First-principles data

Calculations on barium titanate (BaTiO3) (Pm-3m, no. 221) (on the lattice of PbTiO3) with LDA yield a calculated lowest direct band-gap energy E_dir of 1.893 eV. When unstrained BaTiO3 (Pm-3m) is measured, the band gap is 3.41 eV (thermal gap from high-temperature equilibrium conductivity (above 600 C), conductivity minimum vs PO2).
With PBEsol+D3(BJ), we obtain for wurtzite ZnSe (P63mc) (remark: doubtful: it includes the strain energy of another functional's geometry) a total energy per atom referenced to the zinc-blende (B3) structure of 6.90 meV/atom.
Calculations on TiCr3S6 (R3, no. 146) with rev-vdW-DF2+U (remark: doubtful) yield a magnetic moment per atom of 0.20 Bohr magnetons per atom.
With PBEsol, we obtain for ZrSiC2 (P63mc, no. 186) (+2.4% biaxial strain in the (0001) plane, other dimensions held) a me* of 0.50 m_e.
Calculations on Cd3Hg3Zn2Se8 (Cmm2) (+2.4% biaxial strain in the (001) plane, other dimensions held) with r2SCAN yield a calculated lowest direct band-gap energy E_dir of 0.347 eV.
Calculations on VZn2Al (P4/mmm, no. 123) (-2% biaxial strain in the (100) plane) with LDA (remark: without LO-TO splitting) yield a highest optical phonon frequency at Γ of 368 cm⁻¹.
Calculations on B2 AlRh (Pm-3m) (on the lattice of MnRh) with PBE yield a DOS within ~0.2 eV of EF of 0.302 states/eV per atom, a Voigt–Reuss–Hill shear modulus of 80.77 GPa, an aggregate Young's modulus Y (VRH) of 209.1 GPa, a single-crystal elastic constant C11 of 252.2 GPa, a single-crystal elastic constant C12 of 127.7 GPa and a single-crystal elastic constant C44 of 96.19 GPa.
With PBE+D4, we obtain for a sheet of antimony trisulfide (Sb2S3) (-1.6% uniaxial strain along a shortest lattice vector) a ΔE vs. the undeformed cell of 1.613 meV/atom and a uniaxial stress as force per unit width (positive for tension) of -1.257 N/m.
With PBE, we obtain for Sr2ZrMnO6 (P4/mmm, no. 123) (remark: not the ground state; without LO-TO splitting) a highest optical phonon frequency at Γ of 776 cm⁻¹.
Calculations on diplatinum silicide (Pt2Si) (Fm-3m, no. 225) with LDA yield a DOS within ~0.2 eV of EF of 0.580 states/eV per atom and a Fermi velocity averaged over the Fermi surface of 5.062 10⁵ m/s.
Calculations on TiSn2S4Se2 (P-3m1, no. 164) with HSEsol yield a calculated VBM–CBM gap of 0.91 eV.
With PBEsol, we obtain for LaYHf2O7 (Imma, no. 74) (+1% biaxial strain in the (100) plane, other dimensions held) an average distance from each atom to its closest neighbor of 2.128 Å, a distance from oxygen to the closest atom in its first coordination shell of 2.062 Å and a maximum first-shell O–neighbour separation r_max of 2.368 Å.